Simulation summary

r2SCAN+rVV10 run on reconstructed fluorinated monoclinic HfO2(-111) surface bearing F, after replacement of 1.5 O atoms per nm² with 2 F each, 1.31 nm² slab cell (remark: a rebuilt layer, which a real surface needn't reach) finished: mean Bader charge before modification of surface Hf bonded to 1 F of the added atoms = 2.77 e, average Bader charge on surface Hf atoms with 1 added F, after surface modification = 2.79 e, pre-modification mean length of intact back-bonds to F and O at surface Hf sites that receive 1 added F = 2.162 angstrom, average intact back-bond distance to F and O on the modified surface, for surface Hf coordinated by 1 added F = 2.163 angstrom